Calculated properties

Within LAK on r²SCAN geometries, Ge (Fd-3m) with Pb on 0.781% of the Ge sites (3.4×10²⁰ cm⁻³) (periodic array of neutral dopants, at the undoped r2SCAN lattice, no spin-orbit coupling, conduction band edge taken at L) (remark: not checked against measurements) is found to have a number of free carriers each dopant contributes to the host bands of 0.00.